Simulation summary

According to r²SCAN, the (110) monoclinic Co2Ge3O8 surface (space group C2/m) (14.7 Å film) has an EA of 4.66 eV.
According to PET-OMAD-S (machine-learned potential), a neutral Ca vacancy in hexagonal CaAl2Si2 (space group P63/mmc) (30-atom cell, from the pure elements) has a formation energy of 3.12 eV.
At the HSE12s+SOC level, the (100) orthorhombic Ti3Zn2Ga surface (space group Cmmm) (7.9 Å film) shows a calculated VBM–CBM gap of 0.00 eV.
According to LDA, the (10-10) rhombohedral YSc2Pd4In surface (space group R-3m) (4.0 Å film) has an electron work function of 3.12 eV.
At the r²SCAN level, a neutral Ta-on-Sn antisite in TaSn2 (space group P3112) (27-atom cell, Ta-rich) shows a formation energy of 0.57 eV.
At the LDA level, a neutral Mg vacancy (next to 7 Mg and 7 Pd) in rhombohedral Mg4Pd3 (space group R-3) (28-atom cell, Mg-rich) (remark: doubtful: it includes the strain energy of another functional's geometry) shows a formation energy of 0.44 eV.
According to r²SCAN, a neutral H interstitial in Pt8Cu (space group I4/mmm) (27-atom cell, Pt-rich) has a formation energy of 0.57 eV.
According to r²SCAN, hexagonal LaPdP (space group P63/mmc) has a D(E) averaged from about 0.2 eV below to about 0.2 eV above E_F of 0.238 states/eV per atom.
According to LDA, the (110) tetragonal Ti2WNi surface (space group P4/mmm) (8.8 Å film) has a D(E) averaged from about 0.2 eV below to about 0.2 eV above E_F of 1.240 states/eV per atom.
According to r²SCAN+SOC, the (110) tetragonal Ti5Se4 surface (space group I4/m) (13.6 Å film) (remark: doubtful: it includes the strain energy of another functional's geometry) has a surface formation energy of 0.57 J/m2.
At the r²SCAN level, La at the U position (18-fold site) in hexagonal U2Ni12P7 (space group P-6) (1 in 4) shows a D(E) averaged from about 0.4 eV below to about 0.4 eV above E_F of 0.728 states/eV per atom, a spin polarization near E_F of 18.50 %, a net spin magnetization integrated over the cell of 8.938 μB and a largest on-site spin moment of 2.074 μB.
According to PET-OMat-S (machine-learned potential), Mo2CuAl3 (space group P63/mmc) has a shear modulus (VRH average) of 89.87 GPa, a Young's modulus E in the Hill approximation of 226.1 GPa, a single-crystal elastic constant C11 of 263.5 GPa, a single-crystal elastic constant C12 of 78.54 GPa, a single-crystal elastic constant C13 of 99.94 GPa and a single-crystal elastic constant C33 of 331.2 GPa.